## dissociation of cyclo[CH2CH2CH2CH2CH2CH2CH2CH2]* into cyclo[CH2CH2CH2CH2CH2CH2CH2CH]* and H* on the Si-terminated PtSi(011) surface (axes b < a < c)
RPBE//rev-vdW-DF2 results
remark: the reactant is unbound in this method, so this means little
activation barrier from the adsorbed reactant: 1.44 eV

## reaction Hf(N(CH3)2)3(NH2)* → Hf(N(CH3)2)3* + NH2* on Hf/N-terminated HfN(100)
RPBE//rev-vdW-DF2 results
activation barrier from the adsorbed reactant: 1.05 eV

## scission of surface-bound CCHCO into surface-bound CHC and CO on Ru(10-15)
r2SCAN+rVV10//rev-vdW-DF2 results
remark: the same calculation in rev-vdW-DF2 missed its lab check
activation barrier from the adsorbed reactant: 0.26 eV

## the reaction CH3CO* → CH3C* + O* on Al-terminated RuAl(100)
RPBE//rev-vdW-DF2 results
activation barrier from the adsorbed reactant: 0.89 eV

## Cl loss from SiHCl* to give SiH* and Cl* on Si-terminated C49-TiSi2(021) (a axis shortest, b axis longest)
rev-vdW-DF2 results
remark: this method missed its lab check
activation barrier from the adsorbed reactant: 0.25 eV

## decomposition of surface-bound MoO2Br to surface-bound MoO2 and bromine adatom on Mo(111)
optB88-vdW//rev-vdW-DF2 results
remark: the same calculation in rev-vdW-DF2 missed its lab check
activation barrier from the adsorbed reactant: 0.18 eV

## CO2* decomposition into CO* and O* on iridium (111) precovered with 5.8 CO nm⁻², surface cell area 1.03 nm²
optB88-vdW//rev-vdW-DF2 results
remark: the same calculation in rev-vdW-DF2 missed its lab check on clean surfaces' barriers
activation barrier from the adsorbed reactant: 0.81 eV
reverse activation barrier from the separately adsorbed products: 1.23 eV
energy of the transition state relative to the gas-phase reactant: 0.51 eV
energy of the transition state less that on the clean surface, both relative to the gas: 0.19 eV

## surface reaction RhCl(CO)2_ads → Rh(CO)2_ads + Cl_ads on Rh(111) with 6.0 × 10¹⁴ cm⁻² of preadsorbed H, surface cell area 1.01 nm²
r2SCAN+rVV10//rev-vdW-DF2 results
remark: the same calculation in rev-vdW-DF2 missed its lab check on clean surfaces' barriers; the slab's lower magnetic state isn't used; the top lies below the separated reactants or products
activation barrier from the adsorbed reactant: -0.01 eV
energy of the transition state relative to the gas-phase reactant: -3.91 eV
energy of the transition state less that on the clean surface, both relative to the gas: -0.03 eV

## dissociation of adsorbed RuH(PF3) into adsorbed Ru(PF3) and adsorbed H on the Ru/Si-terminated (110) surface of CsCl-type RuSi
RPBE//rev-vdW-DF2 results
activation barrier from the adsorbed reactant: 0.63 eV

## detachment of CH2CHCH2 from surface-bound Co(CH2CHCH2), with both CH2CHCH2 and Co staying adsorbed, on Co/Si-terminated CoSi(100)
r2SCAN+rVV10//rev-vdW-DF2 results
remark: the same calculation in rev-vdW-DF2 missed its lab check; the energy of spin polarization is rev-vdW-DF2's; may be too high, as its change with spin is borrowed; DFT didn't follow the whole path; the slab's lower magnetic state isn't used
activation barrier from the adsorbed reactant: 1.47 eV

## Ta(CH3)2Cl* → Ta(CH3)Cl* + CH3* on TaN(10-11) (ε phase, N-term.)
r2SCAN+rVV10//rev-vdW-DF2 results
remark: the same calculation in rev-vdW-DF2 missed its lab check
activation barrier from the adsorbed reactant: 0.22 eV

## decomposition of surface-bound CH3C(C)CH2 to surface-bound CH3C(C)CH and hydrogen adatom on Ni(111)
rev-vdW-DF2 results
remark: this method missed its lab check
activation barrier from the adsorbed reactant: 0.51 eV

## reaction Al(acac)(CH3)* → Al(acac)* + CH3* on Cu(111), acac: acetylacetonate
optB88-vdW//rev-vdW-DF2 results
remark: the same calculation in rev-vdW-DF2 missed its lab check
activation barrier from the adsorbed reactant: 1.22 eV

## surface reaction Ti(NH3)Cl2(ads) → Ti(HCl)(NH2)Cl(ads) on TiN(100) with N/Ti termination
RPBE//rev-vdW-DF2 results
activation barrier from the adsorbed reactant: 1.61 eV

## the reaction Ni(C2H4)Cl* → NiCl* + C2H4* on Al/Ni-terminated NiAl(110)
RPBE//rev-vdW-DF2 results
remark: only an estimate, as no saddle converged
activation barrier from the adsorbed reactant: 0.87 eV

## reaction Al(CH3CH(CH2)CH3)(Cp)* → Al(Cp)* + CH3CH(CH2)CH3* on Al-terminated θ-CuAl2(001)
optB88-vdW//rev-vdW-DF2 results
remark: the same calculation in rev-vdW-DF2 missed its lab check; a bond is so stretched that an adsorbate may be little more than its pieces; the path may not begin at the reactant's pose
activation barrier from the adsorbed reactant: 0.37 eV

## the reaction CH3O* → CH3* + O* on Si-terminated Mo3Si(110)
rev-vdW-DF2 results
remark: this method missed its lab check
activation barrier from the adsorbed reactant: 1.60 eV

## the reaction Al(CH3)ClF* → Al(CH3)F* + Cl* on Al-terminated Al3Ti(110)
rev-vdW-DF2 results
remark: this method missed its lab check; the top lies below the separated reactants or products
activation barrier from the adsorbed reactant: 0.23 eV
energy of the transition state relative to the gas-phase reactant: -1.58 eV

## H loss from SiHN(CH3)2* to give SiN(CH3)2* and H* on the Si-terminated (210) facet of HfSi (axis convention b < c < a)
optB88-vdW//rev-vdW-DF2 results
remark: the same calculation in rev-vdW-DF2 missed its lab check
activation barrier from the adsorbed reactant: 0.61 eV

## the reaction Al(C2H5)3Cl* → Al(C2H5)3* + Cl* on Al/Rh-terminated RhAl(110)
RPBE//rev-vdW-DF2 results
remark: the barrier may be too low, as DFT didn't follow the whole path
activation barrier from the adsorbed reactant: 0.33 eV

## elementary step Al(CH3)ClI* + * → Al(CH3)Cl* + I* on Al3Ta(110) with Al termination
optB88-vdW//rev-vdW-DF2 results
remark: the same calculation in rev-vdW-DF2 missed its lab check
activation barrier from the adsorbed reactant: 0.33 eV
energy of the transition state relative to the gas-phase reactant: -1.76 eV

## reaction COH* → OH* + C* on Ni/Si-terminated NiSi(010) (axes b < a < c)
rev-vdW-DF2 results
remark: this method missed its lab check
activation barrier from the adsorbed reactant: 0.44 eV

## SiCl2I2* -> SiClI2* + Cl* on δ-Ni2Si(100) with Ni termination, in the b < a < c setting
rev-vdW-DF2 results
remark: this method missed its lab check; the saddle is mainly another motion than the bond's breaking
activation barrier from the adsorbed reactant: 0.28 eV
energy of the transition state relative to the gas-phase reactant: -1.41 eV

## the reaction SiCH3* → CH3* + Si* on Si-terminated tetragonal MoSi2(112)
RPBE//rev-vdW-DF2 results
remark: the surface itself rearranges
activation barrier from the adsorbed reactant: 1.05 eV